Q: What does optB88-vdW//rev-vdW-DF2 give for the reaction Ru(C2H5)Cp(CO)2* → Ru(C2H4)Cp(CO)2* + H* on Ru(0001) precovered with 3.1 C2H5 per nm² (lateral cell area: 1.59 nm²) (remark: the same calculation in rev-vdW-DF2 missed its lab check on clean surfaces' barriers; the barrier may be too high, as the path starts above the reactants' lowest state)?
A: The barrier height from the adsorbed reactant to the transition state is 1.07 eV, the apparent activation barrier, referenced to the gas-phase reactant is -1.68 eV and the transition-state destabilization relative to the clean surface, both energies referenced to the gas (positive = less stable) is 0.20 eV.

Q: What does RPBE//rev-vdW-DF2 give for the surface reaction cyclo[CCHCHCHCH](ads) → cyclo[CCCHCHCH](ads) + H(ads) on Mo(110)?
A: The barrier height from the adsorbed reactant to the transition state is 0.60 eV.

Q: What does RPBE//rev-vdW-DF2 give for the H-transfer step from adsorbed RhH(CO)₃ to the Rh(111) surface, RhH(CO)₃* → Rh(CO)₃* + H*?
A: The barrier height from the adsorbed reactant to the transition state is 0.34 eV.

Task: estimate the RPBE//rev-vdW-DF2 result for the reaction Ir(MeCp)(chd)* → Ir(cyclo[C(CH2)CHCHCHCH])(chd)* + H* on Ir(111) (chd: 1,3-cyclohexadiene) (remark: the reactant is unbound in this method, so this means little).
Answer: barrier height from the adsorbed reactant to the transition state 0.58 eV

Task: estimate the optB88-vdW//rev-vdW-DF2 result for SiBr₃I* dissociation into SiBr₂I* and Br* on the Si-terminated C49-TiSi₂(021) surface (a < c < b) (remark: the same calculation in rev-vdW-DF2 missed its lab check).
Answer: barrier height from the adsorbed reactant to the transition state 0.21 eV and apparent activation barrier, referenced to the gas-phase reactant -0.48 eV